Calculated properties

TaGe₃₂Si₃₁ (P-43m) by r²SCAN → density 4.08 g/cm³, energy above competing phases 85 meV/atom, cohesive energy 4.26 eV/atom
YbAgSn (P-6m2) by r2SCAN+rVV10 → density 9.51 g/cm³, energy above competing phases -53 meV/atom, cohesive energy 3.57 eV/atom, states at Fermi level 0.95 per eV per atom